Computed values

Task: estimate the harmonic transition-state theory on r2SCAN+rVV10//rev-vdW-DF2 result for the elementary step CH2C(CH)OH* + * → CH2C(CH)O* + H* on Ru(10-11) (remark: the same calculation in rev-vdW-DF2 missed its lab check on barriers).
Answer: log10 of the rate constant of the forward reaction in s⁻¹ at 200 °C 4.4, log10 of the rate constant of the forward reaction in s⁻¹ at 300 °C 5.9, log10 of the rate constant of the forward reaction in s⁻¹ at 400 °C 7.0 and log10 of the reverse rate constant in s⁻¹ at 300 °C, per site at unit coverages 1.4

Q: What does harmonic transition-state theory on rev-vdW-DF2 give for I atom transfer from adsorbed SiI3 to the Si-terminated (112) surface of tetragonal WSi2, leaving SiI2* (remark: this method missed its lab check on barriers)?
A: The log10 of the rate constant of the forward reaction in s⁻¹ at 200 °C is 10.3, the log10 of the rate constant of the forward reaction in s⁻¹ at 300 °C is 10.8 and the log10 of the rate constant of the forward reaction in s⁻¹ at 400 °C is 11.2.

Task: estimate the harmonic transition-state theory on RPBE//rev-vdW-DF2 result for the Mo(111) surface reaction cyclo[CH2CH2CHCHCH]* → HCp* + H* (HCp = cyclopentadiene).
Answer: log10 of the rate constant of the forward reaction in s⁻¹ at 200 °C 11.4, log10 of the rate constant of the forward reaction in s⁻¹ at 300 °C 11.7, log10 of the rate constant of the forward reaction in s⁻¹ at 400 °C 11.9 and log10 of the reverse rate constant in s⁻¹ at 300 °C, per site at unit coverages 8.2

Task: estimate the harmonic transition-state theory on rev-vdW-DF2 result for C6H6* → cyclo[CCHCHCHCHCH]* + H* on the W(110) surface (remark: this method missed its lab check on barriers).
Answer: log10 of the rate constant of the forward reaction in s⁻¹ at 200 °C 5.8, log10 of the rate constant of the forward reaction in s⁻¹ at 300 °C 7.1, log10 of the rate constant of the forward reaction in s⁻¹ at 400 °C 8.1, log10 of the reverse rate constant in s⁻¹ at 300 °C, per site at unit coverages 5.9 and log10 γ at 300 °C, γ = reaction probability per gas-surface collision 0.0

Task: estimate the harmonic transition-state theory on rev-vdW-DF2 result for the dissociation of SiHN(C(CH3)(NCH3))(CH3)* into Me-amd* and SiH* on Co/Si-terminated CoSi(100) (Me-amd: N,N'-dimethylacetamidinate) (remark: this method missed its lab check on barriers).
Answer: log10 of the rate constant of the forward reaction in s⁻¹ at 200 °C 12.3, log10 of the rate constant of the forward reaction in s⁻¹ at 300 °C 12.4, log10 of the rate constant of the forward reaction in s⁻¹ at 400 °C 12.5 and log10 of the reverse rate constant in s⁻¹ at 300 °C, per site at unit coverages 9.0

Q: What does harmonic transition-state theory on r2SCAN+rVV10//rev-vdW-DF2 give for SiBr2Cl2_ads → SiBr2Cl_ads + Cl_ads on silicon-terminated TiSi2(111) with the C54 structure (remark: the same calculation in rev-vdW-DF2 missed its lab check on barriers)?
A: The log10 of the rate constant of the forward reaction in s⁻¹ at 200 °C is 5.7, the log10 of the rate constant of the forward reaction in s⁻¹ at 300 °C is 6.9, the log10 of the rate constant of the forward reaction in s⁻¹ at 400 °C is 7.7, the log10 of the reverse rate constant in s⁻¹ at 300 °C, per site at unit coverages is 0.3 and the log10 γ at 300 °C, γ = reaction probability per gas-surface collision is -6.5.

Q: What does harmonic transition-state theory on optB88-vdW//rev-vdW-DF2 give for the reaction TiHNF* → TiHF* + N* on N/Ti-terminated TiN(100) (remark: the same calculation in rev-vdW-DF2 missed its lab check on barriers)?
A: The log10 of the rate constant of the forward reaction in s⁻¹ at 200 °C is -19.2, the log10 of the rate constant of the forward reaction in s⁻¹ at 300 °C is -13.6, the log10 of the rate constant of the forward reaction in s⁻¹ at 400 °C is -9.6 and the log10 of the reverse rate constant in s⁻¹ at 300 °C, per site at unit coverages is 11.3.

Q: What does harmonic transition-state theory on r2SCAN+rVV10//rev-vdW-DF2 give for the reaction Ni(dmap)2* → Ni(CH3N(CH3)CHCH(CH3)O)(dmap)* + H* on Si-terminated NiSi2(111) (dmap: 1-dimethylamino-2-propoxide) (remark: the same calculation in rev-vdW-DF2 missed its lab check on barriers)?
A: The log10 of the rate constant of the forward reaction in s⁻¹ at 200 °C is -8.0, the log10 of the rate constant of the forward reaction in s⁻¹ at 300 °C is -4.3, the log10 of the rate constant of the forward reaction in s⁻¹ at 400 °C is -1.7, the log10 of the reverse rate constant in s⁻¹ at 300 °C, per site at unit coverages is -21.1 and the log10 γ at 300 °C, γ = reaction probability per gas-surface collision is -8.5.